Computed values

Task: estimate the r2SCAN meta-GGA result for BaYPd2Al4 (Amm2).
Answer: average volume per atom 21.8 Å3/atom

Task: estimate the BEEF-vdW result for Rb2MgCdAs2 (P-4m2).
Answer: average volume per atom 30.7 Å3/atom

Task: estimate the B3LYP+SOC result for BeGaAlSe4 (I-4) ((001)-plane biaxial strain: +0.8%).
Answer: average volume per atom 23.8 Å3/atom

Task: estimate the HSE06 hybrid DFT result for RbTlCuAuI4 (C2) (+1% uniaxial strain along [100]).
Answer: average volume per atom 42.8 Å3/atom